Calculated properties

With r2SCAN+SOC, we obtain for tetragonal Ru6TaTi in P4/mmm a DOS near E_F (about ±0.2 eV) of 1.142 states/eV per atom.
Calculations on tetragonal CuGaMg4 in I422 (biaxial ε_∥ = +3%, (100) plane) with GGA-PBEsol yield a DOS near E_F (about ±0.2 eV) of 0.353 states/eV per atom, an energy difference ΔE with respect to the unstrained lattice of 4.791 meV atom⁻¹ and an average in-plane stress (tensile positive) of 1.565 GPa.
With mBEEF, we obtain for trigonal MoNbSi2 in P3m1 a DOS near E_F (about ±0.2 eV) of 0.473 states/eV per atom.
Calculations on CdCN2 in R-3m with GGA-PBEsol yield a DOS near E_F (about ±0.2 eV) of 0.224 states/eV per atom and an average v_F of 3.858 10⁵ m/s.
With LDA, we obtain for tetragonal ordered NiGa0.25Al0.75 in P4/mmm a DOS near E_F (about ±0.2 eV) of 0.410 states/eV per atom.
With r2SCAN+rVV10, we obtain for Rh4Ni in I4/m a DOS near E_F (about ±0.2 eV) of 1.434 states/eV per atom.
Calculations on monoclinic CaMgO6WY in Cm with r²SCAN yield a DOS near E_F (about ±0.2 eV) of 0.432 states/eV per atom.
Calculations on tetragonal SnYZr in P4/nmm with OFR2 yield a DOS near E_F (about ±0.2 eV) of 0.740 states/eV per atom.
With HSE, we obtain for Ti3VSi2 in Cmmm a DOS near E_F (about ±0.2 eV) of 0.556 states/eV per atom.
Calculations on AuCu3-type Tl3Y in Pm-3m with LDA yield a DOS near E_F (about ±0.2 eV) of 0.483 states/eV per atom and an average v_F of 7.061 10⁵ m/s.
Calculations on RhCu5 in Cmmm (+5.4% shear strain between [100] and [001]) with HSE12s yield a DOS near E_F (about ±0.2 eV) of 0.245 states/eV per atom, an energy difference ΔE with respect to the unstrained lattice of 6.662 meV atom⁻¹ and a shearing stress (τ) of 3.308 GPa.
Calculations on Ba2SrZn in P4mm with LDA (VWN) yield a DOS near E_F (about ±0.2 eV) of 1.256 states/eV per atom and an average v_F of 3.061 10⁵ m/s.
With r²SCAN, we obtain for trigonal As2CaLaPd2 in P-3m1 a DOS near E_F (about ±0.2 eV) of 0.250 states/eV per atom.
With WC, we obtain for tetragonal Co2VZn in P4/mmm a DOS near E_F (about ±0.2 eV) of 1.253 states/eV per atom and an average v_F of 1.591 10⁵ m/s.
With HSE, we obtain for HfPdCuGa in F-43m a DOS near E_F (about ±0.2 eV) of 0.246 states/eV per atom and an average v_F of 6.332 10⁵ m/s.
Calculations on trigonal HfP3Y2 in P-3m1 with BEEF-vdW yield a DOS near E_F (about ±0.2 eV) of 0.260 states/eV per atom, a direction-averaged ω_p of 3.985 eV, a ħω_p,ab of 4.375 eV, a Drude plasma energy ħω_p along the c axis of 3.060 eV, a directionally averaged resistivity–mean free path product of 22.89 10⁻¹⁶ Ω m² and a ρλ figure of merit for basal-plane transport of 19.00 10⁻¹⁶ Ω m².